DFT results

## aqueous cleavage of the Si-Si bond of SiH2(OH)-SiH2CH3 (a cluster model of carbon-doped silicon) by water, 3 further explicit waters, in pure water, direct path with no adduct
ωB97M-V/SMD//B3LYP-D4 results
remark: this method missed its lab check
gas-phase electronic energy term in the Gibbs free energy barrier ΔG‡ at 25 °C: 167.4 kJ mol⁻¹
continuum solvation contribution to ΔG‡ at 25 °C: -78.7 kJ mol⁻¹
ZPE part of the Gibbs barrier (25 °C): 2.3 kJ mol⁻¹
ΔH‡_thermal (25 °C, excl. ZPE): -1.2 kJ mol⁻¹
entropic contribution (−TΔS‡) to the Gibbs free energy of activation at 25 °C: 40.3 kJ mol⁻¹

## the reaction CH2OH* → CH2* + OH* on Si-terminated IrSi(011) (axes b < a < c)
harmonic transition-state theory on optB88-vdW//rev-vdW-DF2 results
remark: the same calculation in rev-vdW-DF2 missed its lab check on barriers
log10 k_f(200 °C) in s⁻¹: 12.6
log10 k_f(300 °C) in s⁻¹: 12.7
log10 k_f(400 °C) in s⁻¹: 12.7
log10 of the reverse rate coefficient in s⁻¹ per surface site at 300 °C, for unit coverages of the reacting species: 0.2

## monoclinic gallium(III) oxide, iron in an interstitial position (Fe(i))
DD-RSH-CAM results
remark: a lower state may be missing; less sure for a partly filled d or f shell; the carriers may be the host's own; a charge may not be stable; the host's gap may be too wide; this method missed its lab check
(4+/3+) thermodynamic transition level above the valence band edge: 0.83 eV
(4+/3+) thermodynamic transition level below the conduction band edge: 4.91 eV

## amorphous SiO2 with 4.1 OH per nm², reaction OH* + BuPO3H2 → O2P(OH)Bu* + H2O (BuPO3H2 = butylphosphonic acid), 1.45 nm² cell, gas at 10 Pa
transition-state theory on optB88-vdW//r²SCAN+rVV10 results
remark: r2SCAN+rVV10 missed its lab check on sticking probabilities; one patch of a glass that a learned potential made; the slab has a lower form
E_a(from adsorbed state, 250 °C) in the Arrhenius rate law: 1.03 eV
lg(k/s⁻¹) for the reaction starting from the adsorbed state, 250 °C: 2.1
log10 of the back-reaction rate constant in s⁻¹ at 250 °C: 4.4
log10 γ (γ = reaction probability per collision) at 250 °C: -2.6

## Cl interstitial in amorphous Ga-Zn-O (Ga:Zn = 2:1), at a site where it rests at charge -1 as a chloride ion, with Cl bonded to Ga at 2.26 Å, Zn at 2.55 Å, Fermi level at the conduction band minimum, against ½Cl2
HSE results
remark: a learned potential made the glass; not checked against measurements; one site in one model; includes a lasting rearrangement of the glass
formation energy of the defect in the -1 charge state: -0.33 eV

## polar orthorhombic ZrO2 (space group Pca2_1) with 3.12% of the cations replaced by Y and 3.12% by Nb, stress-free, one quasi-random Zr30YNbO64 cell
r²SCAN+rVV10 results
effective coordination number of yttrium: 6.8
mean bond length of yttrium atoms: 2.262 angstrom
effective coordination number of zirconium: 6.7
mean bond length of zirconium atoms: 2.146 angstrom
effective coordination number of niobium: 6.4
mean bond length of niobium atoms: 2.043 angstrom

## vanadium on W's site in free-standing monolayer WS2 (2H) under 2% biaxial compression
HSE results
remark: such values missed their lab check
(0/−) thermodynamic transition level above the valence band edge: 0.67 eV
(0/−) thermodynamic transition level below the conduction band edge: 1.88 eV
(0/-1) transition level referenced to vacuum: -5.37 eV

## amorphous Si3N4 with 4.3 NH2 and 4.3 NH per nm², etch step (*N)3Si(NH2) + HF(g) + H2O(g) → (*N)3SiF + H2O(g) + NH3(g) (HF replacing NH2, with H2O as the proton's relay), at the Si that starts bonded to N at 1.72, N at 1.75, N at 1.77 and N at 1.77 Å, whose 1.72 Å bond breaks, 1.16 nm² cell
r²SCAN+rVV10 results
remark: its edge-sharing tetrahedra may be unusually reactive; one patch of a glass that a learned potential made; one site of one small amorphous model; the surface is metastable, as it has a lower form
equilibrium length of the product's new Si-F bond: 1.61 angstrom

## ZnO (wurtzite), Ca content 16.7% of cation sites, stress-free, one quasi-random Zn40Ca8O48 cell
r²SCAN+rVV10 results
average Born effective charge of Zn perpendicular to the c axis: 2.06 e
mean Z*_33 of Zn (3 ∥ c): 2.08 e
average Born effective charge of Ca perpendicular to the c axis: 2.26 e
mean Z*_33 of Ca (3 ∥ c): 2.36 e
average Born effective charge of O perpendicular to the c axis: -2.09 e
mean Z*_33 of O (3 ∥ c): -2.13 e

## m-phase Hf0.5Zr0.5O2 (P21/c) with a silicon content of 6.25% of all cations, stress-free, one quasi-random Hf15Zr15Si2O64 cell
r²SCAN results
remark: not checked against measurements
E − E_Pca2_1: -49.4 meV per formula unit

## GaAs (space group F-43m), ordered alloy with Al on 1 of 8 Ga sites, neutral Ga7AlAs8 cell of symmetry F-43m
r²SCAN results
lattice constant a_avg expressed for the parent unit cell: 5.671 angstrom
volume change per Al atom relative to the pure host: 0.2 Å3

## W(110) (clean surface), MoCl5 adsorbed on a full inhibitor layer of isopropanol (bound by iPrOH → C3H7O* + ½ H2; 4.0 per nm²), 1.48 nm² cell
r²SCAN+rVV10 results
remark: the inhibitors move aside, over an unknown barrier
closest approach of the molecule's Cl to any surface W atom: 2.43 angstrom
closest approach of the molecule's Mo to any surface W atom: 2.60 angstrom
vertical distance of the precursor's Mo above the undisturbed layer's highest heavy atom: -1.6 angstrom
net Bader charge on the adsorbed molecule: -1.94 e

## atomic H adsorbed on amorphous HfO2 with 6.7 OH per nm², coverage 0.84 per nm²
r²SCAN+rVV10 results
remark: one small patch, and a learned potential made the glass
E_def,surf: 1.92 eV
interaction energy between the distorted adsorbate and distorted surface: -2.64 eV
dispersion component of the adsorption energy from the nonlocal correlation functional: -0.06 eV
change in zero-point vibrational energy on adsorption: 0.31 eV
maximum harmonic frequency of the adsorbate: 3718 1/cm

## rutile-type TiO2 with 2 substitutional La on the Ti sublattice and 1 vacancy on the O sublattice per 8-formula-unit cell, lowest arrangement found, (110) film at 0% biaxial strain, space group P1
GGA-PBEsol results
remark: not checked against measurements; the rutile cell is partly reconstructed; for one orientation of the dopants
lowest Γ-point optical phonon frequency (23-atom cell, no LO-TO splitting): 86 1/cm
highest Γ-point optical phonon frequency (23-atom cell, without LO-TO splitting): 837 1/cm

## Ru(0001) (clean surface), reaction HfCl4 → HfCl3* + Cl* at a full inhibitor layer of thiophene (bound by thiophene → C4H4S*; 2.5 per nm²), less one molecule per cell,, 1.57 nm² cell
r²SCAN+rVV10 results
remark: not checked against measurements
reaction energy to the adsorbed products, relative to the separated reactants: -2.59 eV

## B/P co-doped amorphous silica (3 B and 2 P per 14 Si, Si28B6P4O75 supercell), one HCl molecule, at one cell's bottleneck, in a ring of 7 Si, 2 B and 9 O atoms, centred 2.1 Å from the nearest atom of the undisturbed glass, closest contact H to O 1.95 Å, at the transition state
r²SCAN+rVV10 results
remark: the glass is a bond-switching model; for the intact gas, which may also react with the glass; the top is approximate, as no saddle converged
atoms-in-molecules (AIM) net molecular charge: 0.01 e
guest molecule bond length: 1.290 angstrom
largest single-atom displacement of the glass network: 0.88 angstrom
ΔE_strain of the amorphous host: 0.49 eV

## Ruddlesden-Popper Sr2TiO4 with 1 Hf for Ti in 4 formula units, stress-free, space group P4/m
r²SCAN+rVV10 results
remark: not checked against measurements
relative contribution of O orbitals to the VB edge: 0.97
fractional contribution of titanium to the conduction band edge: 0.95

## polar Pca2₁ phase of ZrO2 with 3.12 cat.% Mg and compensating vacancies on 1.56% of O sites, clamped to the polar phase's (111) plane at -2% biaxial strain, in its own lowest orientation, one quasi-random Zr31MgO63 cell
r²SCAN+rVV10 results
mean Mg charge state from Bader partitioning, positive for electron loss: 1.77 e
mean Zr charge state from Bader partitioning, positive for electron loss: 2.68 e
mean O charge state from Bader partitioning, positive for electron loss: -1.35 e

## gaseous MoH2Cl3⁻, triplet, anion of: trichlorodihydridomolybdenum
ωB97X-D3(BJ) results
zero-point energy correction: 0.463 eV
lowest normal-mode frequency (harmonic): 40 1/cm
highest harmonic frequency ω_max: 2023 1/cm

## CHC(O)CH2O* + O* → CHC(O)CHO* + OH* step on the (111) surface of Cu
optB88-vdW//rev-vdW-DF2 results
remark: not checked against measurements
reaction energy with each species adsorbed separately: -0.29 eV

## the gas-phase dissociation ZnEt(CF3)⁻ → Zn(CF3)⁻ + C2H5
ωB97M-V//ωB97X-D3(BJ) results
remark: not checked against measurements
0 K dissociation energy: 1.32 eV

## GaN (gallium(III) nitride) (space group F-43m), B substituting for Ga at an intrinsic stacking fault (ISF) on (111), charge 0
HSE06 on r²SCAN geometries results
remark: not checked against measurements
segregation energy at the site closest to the fault plane (negative = bound): -0.001 eV
segregation energy at the lowest-energy site near the fault (negative = bound): -0.007 eV

## gaseous WF5(NEt2), name: (diethylamido)pentafluorotungsten
ωB97M-V without VV10//ωB97X-D3(BJ) results
permanent dipole moment (PDM): 5.80 D

## interstitial H atom in the vicinity of the a-HfO2/a-InGaZnO4 interface, 0.3 Å into the amorphous HfO2 from interface 1, bonded to 1 O at charge +1, bonded to 1 In + 1 Zn at charge -1
HSE results
remark: one site in one model; one charge is only metastable; this method missed its lab check
+1/0 trap level above the valence band edge of amorphous InGaZnO4: 6.14 eV
trap level (+1/0) below E_C of a-InGaZnO4: -3.52 eV
+1/0 trap level above the valence band edge of amorphous HfO2: 5.87 eV
trap level (+1/0) below E_C of a-HfO2: -0.31 eV